[r2SCAN+rVV10] clean (1̄11) face of ZrO₂ in the monoclinic phase, surface Zr atom (bonded to 6 O, and to F of the adsorbate; 1.6 Å below the adsorbate-free surface's top heavy atom; one of 3 alike) beside the adsorbed product of the step WF5* → WF4* + F* (earlier: WF6 dissociates at its bond to F), coverage 0.75 × 10¹⁴ cm⁻² (remark: the product may have lower forms): smallest bonded Zr–O distance = 2.00 Å, largest bonded Zr–O distance = 2.23 Å, length of the Zr-F bond to the adsorbed species = 2.16 Å